Compound  Symmetry  System  Theory  Remark  Result
Sc2Fe3Si  P63/mmc  -  r2SCAN  -  root mean square atomic displacement (Sc, ∥ c, 298 K) 0.071 Å; rms displacement of Sc perpendicular to c at 298 K 0.071 Å; root mean square atomic displacement (Fe, ∥ c, 298 K) 0.063 Å; rms displacement of Fe perpendicular to c at 298 K 0.064 Å; root mean square atomic displacement (Si, ∥ c, 298 K) 0.065 Å; rms displacement of Si perpendicular to c at 298 K 0.072 Å
triclinic silver dimolybdate  -  conduction electrons  HSE06+SOC  -  Seebeck coefficient α for a doping density of 1e+18/cm³ at 600 K -755 μV K⁻¹; Seebeck coefficient α for a doping density of 1e+19/cm³ at 600 K -556 μV K⁻¹; Seebeck coefficient α for a doping density of 1e+20/cm³ at 600 K -359 μV K⁻¹; Seebeck coefficient α for a doping density of 1e+21/cm³ at 600 K -169 μV K⁻¹
niobium gallium carbide MAX phase  #194  -  r2SCAN  -  directionally averaged linear thermal expansion coefficient αL at 100 K 3.9 ppm/K; directionally averaged linear thermal expansion coefficient αL at 200 K 6.0 ppm/K; directionally averaged linear thermal expansion coefficient αL at room temperature 6.9 ppm/K; directionally averaged linear thermal expansion coefficient αL at 400 K 7.4 ppm/K; directionally averaged linear thermal expansion coefficient αL at 500 K 7.6 ppm/K; directionally averaged linear thermal expansion coefficient αL at 700 K 7.9 ppm/K
AgAlIn₄Te₈  #111  at a temperature of 600 K  r2SCAN+rVV10  -  median mean free path of heat-carrying phonons 14 nm; median group velocity of heat-carrying phonons 1.3 km/s; median phonon lifetime (heat-carrying modes) 11 ps
CaV(PO4)2  C2/m  -  r2SCAN+U and HSE06  -  electronic part of the relative permittivity (εel) 3.38; index of refraction (n) 1.84; linear birefringence 0.156; R (below Eg) 0.087; αe 15.1 Å³ per formula unit; largest ωLO among the polar modes 1221 cm^-1
MgMnO₆Te  #149  -  r2SCAN+U and HSE06  -  static relative permittivity 11.1
HgCd2SeS2  Cmc21  holes  HSE06+SOC  -  max. power factor/τ (T = 300 K) 7.7 ×10¹⁰ W/(m K² s); max. power factor/τ (T = 600 K) 24 ×10¹⁰ W/(m K² s); max. power factor/τ (T = 900 K) 41 ×10¹⁰ W/(m K² s)
Au₈Mn  #139  -  PBEsol  -  bulk resistivity at room temperature 13.0 μΩ·cm
BiGeO₆Sb  #163  -  r2SCAN  -  highest lattice vibrational frequency 713 cm^-1; average phonon wavenumber 372 cm^-1; equivalent Debye temperature for the first phonon frequency moment 714 K; max. phononic bandgap width 0 cm^-1; zero-point energy correction 69.3 meV atom⁻¹; specific isochoric heat capacity cv at T = 298 K 0.335 J g⁻¹ K⁻¹
Au₃NbTe₄  #215  -  r2SCAN  -  powder SHG coefficient 12.0 pm/V; largest nonlinear optical coefficient d with fundamental and second harmonic polarised in the same direction 16.4 pm/V; index of refraction (n) 3.193; Miller's rule coefficient Δ 0.015 pm/V
wurtzite cadmium selenide  -  -  r2SCAN+rVV10  without LO-TO splitting  highest optical phonon frequency at Γ 188 cm^-1
HP2-SiS2  P21/c  at 600 K  r2SCAN  -  phononic part of the thermal conductivity 1.7 W/m-K; lattice thermal conductivity κ_pure of isotopically pure material 1.7 W/m-K; κL at 100 nm grain size 1.4 W/m-K; lattice thermal diffusivity 1.0 mm²/s; heat capacity at constant volume (Cv) 1.72 MJ/(m³ K); mode-heat-capacity-weighted average anharmonic linewidth as a percentage of frequency 1.7
Mo2SeS3  P-6m2  at 600 K  r2SCAN+rVV10  -  phononic part of the thermal conductivity 27 W/m-K; lattice thermal conductivity κ_pure of isotopically pure material 30 W/m-K; κL at 100 nm grain size 16 W/m-K; lattice thermal diffusivity 13 mm²/s; heat capacity at constant volume (Cv) 2.13 MJ/(m³ K); mode-heat-capacity-weighted average anharmonic linewidth as a percentage of frequency 0.50
Cr₂SSe₃  #156  at a temperature of 600 K  r2SCAN+rVV10  -  κL along a 19 W/m-K; b-direction phonon thermal conductivity kph 19 W/m-K; lattice thermal conductivity κl in the c direction 0.71 W/m-K
NdNiSi₂  #63  -  r2SCAN  -  electron–phonon coupling constant λ 0.39; relative contribution of the three lowest phonon branches to λ 18 %; superconducting transition temperature neglecting 4f magnetic moments 0.31 K; Tc (anisotropic gap, no 4f moments) 0.36 K; superconducting transition temperature from the McMillan equation without 4f moments 0.37 K; Tc (Allen-Dynes, no 4f moments) 0.37 K
CaGaLiN₂  #14  at a temperature of 600 K  r2SCAN  -  κL along a 3.7 W/m-K; b-direction phonon thermal conductivity kph 3.5 W/m-K; lattice thermal conductivity κl in the c direction 4.5 W/m-K